HSE12s gives Sc4PtNi2Al in R-3m (-0.5% (0001) biaxial strain) a calculated electronic band gap of 0.0 eV. vdW-DF-C09 gives Rh2FeSe6 in C2/m a calculated electronic band gap of 0.0 eV. r2SCAN meta-GGA predicts that HgAl2Po4 in I-4 has a calculated electronic band gap of 0.6 eV. HSE06 hybrid DFT gives In2AlSb3 in Fmmm a calculated electronic band gap of 0.0 eV. OFR2 gives Fe2Co5Ni2Si in P4/mmm a calculated electronic band gap of 0.0 eV. HSE06 hybrid DFT predicts that Ca6Tl2O in Fm-3m has a calculated electronic band gap of 0.0 eV. DFT (PBEsol) gives Na3Ga in P4/mmm a calculated electronic band gap of 0.0 eV. HSE06 hybrid DFT gives CaTlO6I in P312 (fixed BaTlO6I cell) a calculated electronic band gap of 3.0 eV.